DFT (r2SCAN) run on Sc2ZrGa (P-3m1), interstitial N finished: binding energy of one added N atom = 3.95 eV, volume that one added N atom takes up = 5.6 Å³, change of the cell's net moment with one N atom added = -0.04 μB
DFT (r2SCAN) run on Ni20GaSn2B6 (Fm-3m), N interstitial finished: binding energy of one added N atom = -1.66 eV, volume that one added N atom takes up = 9.7 Å³, change of the cell's net moment with one N atom added = 0.00 μB
DFT (r2SCAN) run on Y2ScTiGe2 (Cm), N interstitial finished: binding energy of one added N atom = 4.13 eV, volume that one added N atom takes up = 0.2 Å³, change of the cell's net moment with one N atom added = -1.13 μB
DFT (r2SCAN) run on Ti3Si2 (P63mc), interstitial N finished: binding energy of one added N atom = 3.82 eV, volume that one added N atom takes up = -2.2 Å³, change of the cell's net moment with one N atom added = 0.02 μB